With WC, we obtain for TiCo4Pt (F-43m, no. 216) (remark: doubtful) a net magnetization of 0.92 Bohr magnetons per atom.
Calculations on Cr3NbHf2N6 (P3m1) (at 10 GPa) with LDA yield a net magnetization of 0.51 Bohr magnetons per atom.
With LDA, we obtain for YFeI (P-3m1, no. 164) (with the lattice vectors of YGaI) a net magnetization of 0.37 Bohr magnetons per atom.
Calculations on Li3UO4 (I4/mmm, no. 139) with mBEEF yield a net magnetization of 0.12 Bohr magnetons per atom.
Calculations on Sr2CaCoS6 (P21/c) (on the lattice of Sr2CaIrS6) with HSE06 yield a net magnetization of 0.10 Bohr magnetons per atom.
Calculations on MnPd4Pt (C2/m) (+3% biaxial strain in the (001) plane) with PBEsol+SOC yield a net magnetization of 0.00 Bohr magnetons per atom.
With PBEsol, we obtain for Sc6MnGeN (F-43m, no. 216) a net magnetization of 0.34 Bohr magnetons per atom.
With PBEsol, we obtain for CuMnGaS3 (P1) (spins up-up-down-down) a net magnetization of 0.00 Bohr magnetons per atom.